Formula & Space group & Method & Result \\
\hline
Zn$_2$GeS$_4$ & I$\bar{4}$, #82 & HSE06 & computed least direct gap 3.11 eV \\
IrReTi$_2$ & P4/mmm, #123 & r2SCAN+DMFT at 600 K with a fixed double counting, paramagnetic & paramagnet's gap by DMFT 0.0 eV; mass enhancement by DMFT 1.05; electronic heat capacity coefficient γ by DMFT, per formula unit 1.8 mJ/(mol K²); largest instantaneous local moment along one axis by DMFT 1.54 μB; paramagnet's largest lasting local moment along one axis by DMFT 0.03 μB \\
Au2(O2)F6 & P-1 & r2SCAN & formation energy -0.93 eV per atom \\
TiU & Pmma, #51 & PBEsol & shear modulus 106.9 GPa; Young's modulus 257 GPa \\